DFT results

Within PBEsol, GaAlN₂ in No. 156 is found to have a C33 of 383.2 GPa, a C44 of 97.59 GPa, a Hill-averaged Poisson ratio of 0.258, a Vickers hardness (empirical model) of 17.06 GPa, a v_L (polycrystal) of 8.552 km/s and a polycrystalline transverse sound velocity of 4.882 km/s. tin monosulfide (SnS) in No. 186 was studied in rev-vdW-DF2 (remark: doubtful), where its ⟨d⟩ from the Sn site to its 6 NNs equals 3.028 angstrom.